A C atom (in C5H9N2, which has no bond to the surface; bonded to 3 H and N; C-N 1.45 Å) of reacted 1,3-dimethylimidazol-2-ylidene (turned into C5H9N2 (with H from the slab, with no bond to the surface)) on amorphous SiO$_2$ bearing 2.1 trimethylsiloxy (OSiMe3) groups and 2.1 OH per nm² (at a coverage of 0.69/nm²) was studied in r²SCAN on r²SCAN+rVV10 geometries (remark: one small patch, and a learned potential made the glass; the surface is metastable, as it has a lower form; other products may be lower), where its Bader charge on C in the ground state equals 0.35 e, its atoms-in-molecules (AIM) charge on C with the core vacancy present and its charge counted equals -0.75 e and its core-hole-induced increase in the adsorbate's Bader electron count (overestimates CT) equals 0.08.

Within r²SCAN on r²SCAN+rVV10 geometries, a C atom (bonded to 3 H and Al, and to Hf of the surface) of intact adsorbed AlMe3 on clean m-HfO$_2$(001) (at a coverage of 0.95/nm²) (remark: the surface is metastable, as it has a lower form; at best metastable, as a reacted form is lower) is found to have a Bader charge on C in the ground state of -0.75 e, an atoms-in-molecules (AIM) charge on C with the core vacancy present and its charge counted of -1.39 e and a core-hole-induced increase in the adsorbate's Bader electron count (overestimates CT) of 0.22.

Within r²SCAN, the C–Be complex (CB–BeB) in h-boron nitride (at the measured lattice, charge 0, atom: C with 3 N at 1.33 to 1.39 Å, part of the defect) is found to have a ground-state Bader charge of C of 1.66 e.

The C–Bi complex (CGe–BiGe) in alpha-germanium (at the measured lattice, charge -1, atom: C with 3 Ge at 1.98 to 2.00 Å, part of the defect) was studied in r²SCAN, where its ground-state Bader charge of C equals -1.24 e.

A C atom (in C12H30HfN3; bonded to 2 H, N and C; one of 6 alike) of reacted Hf(NEt2)4 (split into C12H30HfN3 (on O) and C4H10N (on Mo)) on half-monolayer (2×1) phase of O in triply coordinated sites on Mo(110) (at a coverage of 0.55/nm²) was studied in r²SCAN on r²SCAN+rVV10 geometries (remark: other products may be lower), where its Bader charge on C in the ground state equals 0.43 e, its atoms-in-molecules (AIM) charge on C with the core vacancy present and its charge counted equals -0.72 e, its core-hole-induced increase in the adsorbate's Bader electron count (overestimates CT) equals 0.39 and its CLS_max − CLS_min for C 1s over like atoms (initial state) equals 0.47 eV.

Within r²SCAN on r²SCAN+rVV10 geometries, a C atom (bonded to 3 H and N) of intact adsorbed HNEtMe on Ir(111) slab with a p(2×2) array of O adatoms in threefold fcc positions (¼ monolayer) (at a coverage of 0.98/nm²) is found to have a Bader charge on C in the ground state of 0.25 e, an atoms-in-molecules (AIM) charge on C with the core vacancy present and its charge counted of -0.82 e and a core-hole-induced increase in the adsorbate's Bader electron count (overestimates CT) of 0.33.

A C atom (in C2H5OZn; bonded to 2 H, O and C) of the adsorbed product of the step O-ZnEt* + N2O → O-Zn(OEt)* + N2 (earlier: ZnEt2 binds at O-H and loses Et as C2H6) on hydroxylated wurtzite ZnO(0001), with 5.6 bridging OH per nm² (coverage 0.92 per nm²) was studied in r²SCAN on r²SCAN+rVV10 geometries (remark: the slab has an unscreened polarization field; the product may have lower forms), where its Bader charge on C in the ground state equals 0.63 e, its atoms-in-molecules (AIM) charge on C with the core vacancy present and its charge counted equals -0.49 e and its core-hole-induced increase in the adsorbate's Bader electron count (overestimates CT) equals 0.16.

Within r²SCAN on r²SCAN+rVV10 geometries, a C atom (bonded to 2 H, O and C; C-O 1.45 Å, C-C 1.51 Å; one of 2 alike) of intact adsorbed Si(OEt)4 on bare (0001) β-Si$_3$N$_4$ (at a coverage of 0.67/nm²) (remark: the surface is metastable, as it has a lower form; partly dissociated, with a bond stretched by over 18%) is found to have a Bader charge on C in the ground state of 0.43 e, an atoms-in-molecules (AIM) charge on C with the core vacancy present and its charge counted of -0.59 e, a core-hole-induced increase in the adsorbate's Bader electron count (overestimates CT) of 0.15 and a CLS_max − CLS_min for C 1s over like atoms (initial state) of 0.13 eV.

A C atom (in C7H9Ru; bonded to H, 2 C and Ru; one of 4 alike) of the adsorbed product of the step Ru(EtCp)2 → Ru(EtCp)* + EtCp* on bare Ru(0001) slab (at a coverage of 0.99/nm²) was studied in r²SCAN on r²SCAN+rVV10 geometries (remark: the product may have lower forms), where its Bader charge on C in the ground state equals -0.13 e, its atoms-in-molecules (AIM) charge on C with the core vacancy present and its charge counted equals -1.25 e, its core-hole-induced increase in the adsorbate's Bader electron count (overestimates CT) equals 0.87 and its CLS_max − CLS_min for C 1s over like atoms (initial state) equals 0.12 eV.

Within r²SCAN on r²SCAN+rVV10 geometries, a C atom (in C8H20N2OTa; bonded to 2 H, N and C; C-N 1.46 Å, C-C 1.52 Å) of the adsorbed product of the step O-Ta(NtBu)(NEt2)2* + H2O → O-Ta(NtBu)(NEt2)(OH)* + HNEt2 (earlier: Ta(NtBu)(NEt2)3 binds at O-H and loses NEt2 as HNEt2) on a-Ta$_2$O$_5$ with OH coverage of 4.7 nm⁻² (at a coverage of 0.79/nm²) (remark: one small patch, and a learned potential made the glass; the surface is metastable, as it has a lower form; the product may have lower forms) is found to have a Bader charge on C in the ground state of 0.41 e, an atoms-in-molecules (AIM) charge on C with the core vacancy present and its charge counted of -0.74 e and a core-hole-induced increase in the adsorbate's Bader electron count (overestimates CT) of 0.09.

A C atom (in C5H7O2; bonded to O and 3 C; one of 2 alike) of reacted acetylacetone (enol) (split into C5H7O2 (on C and Si) and H (on C)) on clean 4H-SiC(11-20) surface (at a coverage of 0.93/nm²) was studied in r²SCAN on r²SCAN+rVV10 geometries (remark: other products may be lower), where its Bader charge on C in the ground state equals 0.47 e, its atoms-in-molecules (AIM) charge on C with the core vacancy present and its charge counted equals -0.54 e, its core-hole-induced increase in the adsorbate's Bader electron count (overestimates CT) equals 0.31 and its CLS_max − CLS_min for C 1s over like atoms (initial state) equals 0.20 eV.

A C atom (in C6H16NSi; bonded to H, N and 2 C; one of 2 alike) of the adsorbed product of the step SiH3* → SiH2* + H* (earlier: SiH3(NiPr2) dissociates at its bond to NiPr2) on clean α-Al$_2$O$_3$(0001) surface (at a coverage of 0.73/nm²) was studied in r²SCAN on r²SCAN+rVV10 geometries (remark: the product may have lower forms), where its Bader charge on C in the ground state equals 0.34 e, its atoms-in-molecules (AIM) charge on C with the core vacancy present and its charge counted equals -0.76 e, its core-hole-induced increase in the adsorbate's Bader electron count (overestimates CT) equals 0.12 and its CLS_max − CLS_min for C 1s over like atoms (initial state) equals 0.14 eV.

Within r²SCAN on r²SCAN+rVV10 geometries, a C atom (in CO; bonded to O, and to 4 W of the surface) of the adsorbed product of the step CCTBA → CO* + C11H10Co2O5* (CCTBA dissociates at its Co-C bond) on bare W(110) slab (at a coverage of 0.88/nm²) (remark: the product may have lower forms) is found to have a Bader charge on C in the ground state of 0.07 e, an atoms-in-molecules (AIM) charge on C with the core vacancy present and its charge counted of -0.54 e and a core-hole-induced increase in the adsorbate's Bader electron count (overestimates CT) of 1.09.

Within r²SCAN on r²SCAN+rVV10 geometries, a C atom (bonded to H, O and 2 C) of intact adsorbed iPrOH on bare Cu2O(111) (coverage 0.81 per nm²) (remark: another termination may be more stable; the surface is metastable, as it has a lower form; includes a rearrangement of the slab; less sure, as electrons probably drifted into a level that the hole pulls down) is found to have an atoms-in-molecules (AIM) charge on C with the core vacancy present and its charge counted of -0.60 e and a core-hole-induced increase in the adsorbate's Bader electron count (overestimates CT) of 0.20.

Within r²SCAN on r²SCAN+rVV10 geometries, a C atom (in C2H5; bonded to 3 H and C) of the adsorbed product of the step ZnEt2 → ZnEt* + Et* on bare Pd(111) slab (at a coverage of 0.95/nm²) (remark: the product may have lower forms) is found to have a Bader charge on C in the ground state of -0.02 e, an atoms-in-molecules (AIM) charge on C with the core vacancy present and its charge counted of -1.13 e and a core-hole-induced increase in the adsorbate's Bader electron count (overestimates CT) of 0.54.

Within r²SCAN on r²SCAN+rVV10 geometries, a C atom (in C5H5; bonded to H and 2 C; one of 3 alike) of reacted MgCp2 (turned into C10H10ClMg (with Cl from the slab, on Cl and Si)) on Si$_{0.5}$Ge$_{0.5}$(100)(2×1) surface with one chlorine atom bonded to each end of every dimer (at a coverage of 0.82/nm²) (remark: one random arrangement of the alloy; other products may be lower) is found to have a Bader charge on C in the ground state of -0.08 e and a CLS_max − CLS_min for C 1s over like atoms (initial state) of 0.16 eV.

Within r²SCAN, C on O's site next to Sr on Hf's site in HfZrO4 (Pc) (polar orthorhombic phase, Hf and Zr in alternate (001) planes, charge 0, on the O site with 2 Zr at 2.04 to 2.16 Å and 1 Hf at 2.13 Å, atom: C with 2 O at 1.50 to 1.51 Å and 2 Zr at 2.12 to 2.25 Å, part of the defect) is found to have a ground-state Bader charge of C of -0.03 e.

Within r²SCAN on r²SCAN+rVV10 geometries, a C atom (bonded to 3 H and N; one of 4 alike) of intact adsorbed Zr(NEtMe)4 on bare cubic TaN(100), distorted (coverage 0.65 per nm²) (remark: the thin slab distorts; the surface is metastable, as it has a lower form; the hole is probably overscreened in this small cell) is found to have an atoms-in-molecules (AIM) charge on C with the core vacancy present and its charge counted of -0.83 e and a core-hole-induced increase in the adsorbate's Bader electron count (overestimates CT) of 0.58.

Within r²SCAN on r²SCAN+rVV10 geometries, a C atom (in C6H6N; bonded to N and 2 C) of the adsorbed product of the step OH* + aniline → NHPh* + H2O on hydroxylated (0001) surface of hexagonal La$_2$O$_3$ with 10.0 OH groups per nm² (at a coverage of 0.83/nm²) (remark: one of several forms of this termination; the surface is metastable, as it has a lower form; the product may have lower forms) is found to have a Bader charge on C in the ground state of 0.51 e.

A C atom (in C2H6In; bonded to 3 H and In; one of 2 alike) of the adsorbed product of the step N-H* + InMe3 → N-InMe2* + CH4 on Si(100)-(2×1), with one NH2 and one H on each dimer, and every NH2 on the same side of the row (coverage 0.85 per nm²) was studied in r²SCAN on r²SCAN+rVV10 geometries (remark: the product may have lower forms), where its Bader charge on C in the ground state equals -0.20 e, its atoms-in-molecules (AIM) charge on C with the core vacancy present and its charge counted equals -1.18 e and its core-hole-induced increase in the adsorbate's Bader electron count (overestimates CT) equals 0.16.

Within r²SCAN on r²SCAN+rVV10 geometries, a C atom (bonded to H and 2 C, and to Ni of the surface) of intact adsorbed RuCp2 on bare, unpassivated NiSi(010) (space group No. 62, Pnma setting, b shortest) (at a coverage of 0.89/nm²) (remark: the thin slab distorts; the surface is metastable, as it has a lower form; partly dissociated, with a bond stretched by over 18%) is found to have a Bader charge on C in the ground state of -0.12 e, an atoms-in-molecules (AIM) charge on C with the core vacancy present and its charge counted of -1.27 e and a core-hole-induced increase in the adsorbate's Bader electron count (overestimates CT) of 0.80.

Within r²SCAN on r²SCAN+rVV10 geometries, a C atom (bonded to H and 2 C; one of 5 alike) of intact adsorbed aniline on bare anatase TiO2(101) (coverage 0.86 per nm²) is found to have a Bader charge on C in the ground state of 0.00 e, an atoms-in-molecules (AIM) charge on C with the core vacancy present and its charge counted of -1.25 e, a core-hole-induced increase in the adsorbate's Bader electron count (overestimates CT) of 0.11 and a CLS_max − CLS_min for C 1s over like atoms (initial state) of 0.19 eV.

Within r²SCAN on r²SCAN+rVV10 geometries, a C atom (bonded to H, 2 C and Pt) of intact adsorbed Pt(MeCp)Me3 on a-InGaZnO$_4$ with OH coverage of 6.9 nm⁻² (at a coverage of 0.86/nm²) (remark: one small patch, and a learned potential made the glass; the surface is metastable, as it has a lower form; partly dissociated, with a bond stretched by over 18%; a bond of the surface opens) is found to have a Bader charge on C in the ground state of -0.14 e, an atoms-in-molecules (AIM) charge on C with the core vacancy present and its charge counted of -1.21 e and a core-hole-induced increase in the adsorbate's Bader electron count (overestimates CT) of 0.18.

Within r²SCAN on r²SCAN+rVV10 geometries, a C atom (bonded to 3 H and C; one of 2 alike) of intact adsorbed acetylacetone (enol) on bare GaN(10-10) (coverage 1.01 per nm²) (remark: at best metastable, as a reacted form is lower) is found to have a Bader charge on C in the ground state of -0.02 e, an atoms-in-molecules (AIM) charge on C with the core vacancy present and its charge counted of -1.12 e, a core-hole-induced increase in the adsorbate's Bader electron count (overestimates CT) of 0.24 and a CLS_max − CLS_min for C 1s over like atoms (initial state) of 0.16 eV.

Within r²SCAN on r²SCAN+rVV10 geometries, a C atom (bonded to H, N and 2 C; one of 2 alike) of intact adsorbed (di-sec-butylamino)silane on bare Cu(111) (coverage 1.14 per nm²) (remark: the hole is probably overscreened in this small cell) is found to have an atoms-in-molecules (AIM) charge on C with the core vacancy present and its charge counted of -0.71 e and a core-hole-induced increase in the adsorbate's Bader electron count (overestimates CT) of 0.53.

Within r²SCAN on r²SCAN+rVV10 geometries, a C atom (bonded to 3 H and C) of intact adsorbed butanal on amorphous Si$_2$N$_2$O terminated with 1.7 NH$_2$, 3.4 OH and 3.4 NH per nm² (at a coverage of 0.85/nm²) (remark: one small patch, and a learned potential made the glass; the surface is metastable, as it has a lower form) is found to have a Bader charge on C in the ground state of 0.03 e, an atoms-in-molecules (AIM) charge on C with the core vacancy present and its charge counted of -1.07 e and a core-hole-induced increase in the adsorbate's Bader electron count (overestimates CT) of 0.11.

A C atom (in C6H18N3Ti; bonded to 3 H and N; one of 6 alike) of the adsorbed product of the step Ti(NMe2)4 → Ti(NMe2)3* + NMe2* on bare Co(0001) slab (at a coverage of 1.19/nm²) was studied in r²SCAN on r²SCAN+rVV10 geometries (remark: the product may have lower forms), where its Bader charge on C in the ground state equals 0.38 e and its CLS_max − CLS_min for C 1s over like atoms (initial state) equals 0.40 eV.